First-principles data

RbK2I3 (Immm), Sr_K center, 1 out of 10 / PET-MAD-S 1.6 (machine-learned potential) / energy of substitution -0.46 eV
HfCu2Al (P63/mmc), neutral Cu_i center, 32 atoms per supercell / r2SCAN meta-GGA / electronic DOS in a window of about ±0.4 eV centered on the Fermi energy 0.317 states/eV per atom
LiIrPb2O6 (R3), Pt_Li center, 1 out of 4 / WC / electronic DOS in a window of about ±0.4 eV centered on the Fermi energy 0.421 states/eV per atom
Nb3Ga2C(001) (P4132), slab thickness = 5.3 Å / SOGGA / vacuum work function 3.74 eV
double perovskite La2ZnIrO6(010), slab thickness = 11.5 Å / GGA-PBEsol / calculated Eg 0.00 eV
Hf2VN2 (C2/m) / r2SCAN meta-GGA / electronic DOS in a window of about ±0.4 eV centered on the Fermi energy 0.409 states/eV per atom / G_VRH 149.1 GPa / Young's modulus E in the Hill approximation 368.3 GPa / Hill-averaged Poisson ratio 0.235 / longitudinal sound velocity vl (polycrystalline) 6.092 km/s / vt (polycrystal) 3.584 km/s
Co20Al3B6 (Fm-3m), O substituting for B, 1 in 6 / GGA-PBEsol / electronic DOS in a window of about ±0.4 eV centered on the Fermi energy 1.112 states/eV per atom / spin polarization near the Fermi level -42.03 % / total magnetic moment per cell 17.48 μB / largest atomic spin magnetic moment 1.318 μB
α-Si3N4 (P31c), Zn substituting for Si (site 1 of 2), 1 in 12 / DFT-LDA (remark: doubtful: the moment doesn't fit the electron count, so bands are partly filled on this k-mesh) / total magnetic moment per cell 1.544 μB / largest atomic spin magnetic moment 0.154 μB
Mo3VSeTe7 (P3m1), Sb substituting for Te (site 6 of 7), 1 in 21 / BEEF-vdW / total magnetic moment per cell 3.978 μB / largest atomic spin magnetic moment 1.232 μB
HfNbN2(110) (Pbcm), slab thickness = 8.0 Å / BEEF-vdW / electronic DOS in a window of about ±0.2 eV centered on the Fermi energy 0.509 states/eV per atom
Ti2Ni3Si4 (Cmce), (110) surface, 7.0 Å film / BEEF-vdW / vacuum work function 4.79 eV
Sr2HgPBi (P-1), Sn substituting for Bi, 1 in 6 / HSE06 hybrid DFT / energy of substitution 0.75 eV
LaAg2Sn(10-10) (P63/mmc), slab thickness = 12.4 Å / HSE06 hybrid DFT / vacuum work function 3.13 eV
Hf2RuGe2 (P4/mbm), neutral Hf_Ru center, 30 atoms per supercell / r2SCAN meta-GGA / electronic DOS in a window of about ±0.4 eV centered on the Fermi energy 0.437 states/eV per atom
BrI (Cmcm) / r²SCAN+D3(BJ) / lattice constant a 7.015 Å / cell parameter along the b axis 4.983 Å / unit-cell edge length c 8.524 Å / crystal density 4.610 g/cc / average nearest-neighbor distance ⟨dNN⟩ 2.745 Å / average bond length from I to its 2 closest atoms 2.745 Å [observed: BrI (orthorhombic, Cmc21): density 4.3 g/cm³ (298 K)]
Sc6IrO12 (R-3), neutral Ir_Sc center, 38 atoms per supercell / HSE12 (remark: doubtful) / calculated maximum bandgap in the neighbourhood of the Fermi energy 1.602 eV
Ti12NiAl3 (P4/mmm), Cd_Al center (site 2 of 2), 1 out of 6 / OFR2 (remark: doubtful: it includes the strain energy of another functional's geometry) / energy of substitution 1.18 eV
ZrPtS3Se (P3m1), neutral Zr_Pt center, pure-element reservoirs, 24-atom supercell / rev-vdW-DF2 / defect formation enthalpy ΔHf -2.50 eV
Ti3VC2N2 (Cm), (010) surface, 7.4 Å film / GGA-PBEsol / electronic DOS in a window of about ±0.2 eV centered on the Fermi energy 0.455 states/eV per atom
wolframite InTaO4 (P2/c), C substituting for O (next to 1 In and 2 Ta), 1 in 16 / HSE06 hybrid DFT / lattice constant a 4.883 Å / cell parameter along the b axis 5.811 Å / unit-cell edge length c 5.201 Å / mean dopant–neighbour distance over the 3 closest atoms 2.200 Å / relative change in volume per atom 1.873 %
BaCa2Mg2In2(11-20) (R-3m), slab thickness = 12.7 Å / GGA-PBEsol / calculated Eg 0.00 eV
cubic trimagnesium dinitride, Fe_Mg center, 1 out of 24 / GGA-PBEsol / total magnetic moment per cell 4.073 μB / largest atomic spin magnetic moment 2.987 μB
Cs2AgCl (Cmcm) / r2SCAN meta-GGA / heat of formation -1.09 eV atom⁻¹
ScAgSe2(100) (P212121), slab thickness = 7.9 Å / HSE06 hybrid DFT / specific surface energy 0.37 J/m2
Sc2Se (P63/mmc), S_Se center, 1 out of 8 / r²SCAN+SOC / electronic DOS in a window of about ±0.4 eV centered on the Fermi energy 1.263 states/eV per atom
Ta4In(100) (C2/m), slab thickness = 20.3 Å / HSE06 hybrid DFT (remark: doubtful: it includes the strain energy of another functional's geometry) / specific surface energy 3.55 J/m2
ScTiAg4 (P4/mmm), (110) surface, 9.7 Å film / GGA-PBEsol / calculated Eg 0.00 eV
Zr4Mo3WSi4 (C2/m) / r2SCAN meta-GGA / electronic DOS in a window of about ±0.4 eV centered on the Fermi energy 0.484 states/eV per atom / excess enthalpy over a mechanical mixture of I4/mmm ZrMoSi and I4/mmm ZrWSi 0.47 meV atom⁻¹
zirconium tritelluride (P21/m), I_Te center (site 1 of 3), 1 out of 24 / r²SCAN+rVV10 / electronic DOS in a window of about ±0.4 eV centered on the Fermi energy 0.265 states/eV per atom
In4AlN5(100) (I-4m2), slab thickness = 5.1 Å / HSE06 hybrid DFT (remark: doubtful: the cells may differ in a second way, such as a distortion that only some of them made, so their differences needn't come from the stated change) / calculated minimum direct band gap 1.281 eV
Sc2RuZn2 (I4/mmm) / HSE12s / calculated Eg 0.00 eV
Pb2FeBiO6 (C2/m), (010) surface, 11.3 Å film / r2SCAN meta-GGA (remark: not the ground state) / VBM depth below vacuum 5.79 eV